{"formula": "the reaction Ir(C2H4)2(Cp)* → Ir(C2H4)2* + (Cp)* on Ir(111) precovered with 7.4 O per nm²", "case": "1.61 nm² cell", "xc": "rev-vdW-DF2", "remark": "this method missed its lab check on clean surfaces' barriers; the barrier may be far too high, as the path may not begin at the reactant's lowest pose; DFT didn't follow the whole path", "Ea from the adsorbed reactant [eV]": 1.62}
{"formula": "(CH3)3CNH2* dissociation to CH3C(CH2)(CH3)NH2* + H* on PF3/Rh(111) with 3.0 PF3 species/nm²", "case": "periodic surface cell of 1.01 square nanometres", "xc": "r²SCAN+rVV10//rev-vdW-DF2", "remark": "the same calculation in rev-vdW-DF2 missed its lab check on clean surfaces' barriers; the slab's lower magnetic state isn't used", "Ea from the adsorbed reactant [eV]": 0.79, "transition-state energy relative to that on the clean surface, both referenced to the gas phase [eV]": -0.06}
{"formula": "HCOOH* dissociation to HCOO* + H* on PF3/Mo(110) with 3.6 PF3 species/nm²", "case": "periodic surface cell of 1.12 square nanometres", "xc": "rev-vdW-DF2", "remark": "this method missed its lab check on clean surfaces' barriers", "Ea from the adsorbed reactant [eV]": 0.70, "Ea,rev (from separately adsorbed products) [eV]": 1.81, "transition-state energy relative to that on the clean surface, both referenced to the gas phase [eV]": -0.05}
{"formula": "the reaction RuOF4* → RuOF3* + F* on Ru(0001) precovered with 11.8 Si per nm²", "case": "1.02 nm² cell", "xc": "r²SCAN+rVV10//rev-vdW-DF2", "remark": "the same calculation in rev-vdW-DF2 missed its lab check on clean surfaces' barriers; the surface itself rearranges; an adsorbed state may be short-lived; it may split as it lands; the layer has a lower arrangement that the search missed; further bonds break past the saddle", "Ea from the adsorbed reactant [eV]": 0.09}
{"formula": "decomposition of SiIN(CH3)2* into SiN(CH3)2* and I* over the Mo/Si-terminated (110) facet of MoSi2 in its tetragonal phase", "xc": "optB88-vdW//rev-vdW-DF2", "remark": "the same calculation in rev-vdW-DF2 missed its lab check; an adsorbate has partly split; the saddle has no imaginary mode on a rigid slab", "Ea from the adsorbed reactant [eV]": 0.13}
{"formula": "CH3N(CH)CH2(a) → CH3NCH2(a) + CH(a) at the Al-terminated NiAl(100) surface", "xc": "rev-vdW-DF2", "remark": "this method missed its lab check", "Ea from the adsorbed reactant [eV]": 1.14}
{"formula": "reaction Al(N(CH3)2)Cl* → AlCl* + N(CH3)2* on Al/Cu-terminated θ-CuAl2(101)", "xc": "r²SCAN+rVV10//rev-vdW-DF2", "remark": "the same calculation in rev-vdW-DF2 missed its lab check", "Ea from the adsorbed reactant [eV]": 0.90}